uncharged aqueous species [TeCl₃(OH)(H₂O)], square pyramidal, singlet by B3LYP-D4/C-PCM with 12 explicit outer waters → ⟨d(Te–Cl)⟩ 2.542 Å, mean bond length ⟨Te–OH⟩ 1.941 Å, average Te–Ow bond distance 2.278 Å, count of donated hydrogen bonds to outer-sphere water 3, nHB accepted from outer-shell waters 3